Simulation summary

Formula, Case, Functional, Remark, Additional s electron count in the atom's sphere compared with its defect-free value
reduced-density amorphous InGaZnO4 (ρ = 5.24 g cm⁻³), "Ga atom (with a share of the trapped electrons; neighbours O at 1.87, 1.88 and 1.92 Å; nearest metal Ga at 2.57 Å; 1.5 Å from the defect) at an O vacancy (charge 0; the missing O was bonded to 2 Ga and 2 Zn; nearest metals Ga at 1.5 Å, Ga at 1.6 Å, Zn at 2.5 Å, Zn at 3.3 Å and Zn at 3.6 Å)", r²SCAN, a learned potential made the glass, 0.08